Computed values

formula; space group; system; method; remark; result
Hf adatom on Pd(100); -; -; transition-state theory on PBEsol; the same calculation in r2SCAN+rVV10 missed its lab check on barriers; "single-path hopping rate in the most favourable direction at 25 °C 3.7e-12 s⁻¹; single-path hopping rate in the most favourable direction at 100 °C 2.2e-07 s⁻¹; single-path hopping rate in the most favourable direction at 250 °C 0.063 s⁻¹; single-path hopping rate in the most favourable direction at 400 °C 67 s⁻¹"
gas-phase conversion of InF₃ to In(CH₃S)F₂ via protonolysis by CH₃SH with release of HF; -; -; CCSD(T)//ωB97X-D3(BJ); "the same calculation in ωB97M-V missed its lab check on activation energies; the saddle lies below the separated products; its basis overbinds saddles with such heavy atoms, so the barrier is probably too low"; 298 K activation enthalpy for the singlet channel measured from the separated-reactant asymptote -65.6 kJ/mol
monoclinic (P21/c) Hf0.5Zr0.5O2 with Al on 6.25% of the cation sites, Ti on 3.12% of the cation sites and compensating vacancies on 1.56% of the O sites; -; stress-free, one quasi-random Zr15Hf14Al2TiO63 cell; r2SCAN meta-GGA; -; "mean static k value at fixed strain 19.3; lowest principal clamped static permittivity ε^S 16.0; intermediate principal static κ at fixed strain 19.8; greatest principal value of the static relative permittivity tensor at zero strain change 22.0"
HfS₂; P-3m1; 1T polytype, in tension along [2-1-10], other stresses relaxed; r2SCAN+rVV10; past the first instability in r2SCAN+rVV10; "lateral strain in the [01-10] direction at 15% elongation -3.3 %; lateral strain in the [01-10] direction at 17.5% elongation -4.0 %; lateral strain in the [01-10] direction at 20% elongation -4.6 %; lateral strain in the [01-10] direction at 22.5% elongation -5.3 %; lateral strain in the [01-10] direction at 23.8% elongation -5.5 %; lateral strain in the [01-10] direction at 25% elongation -5.8 %"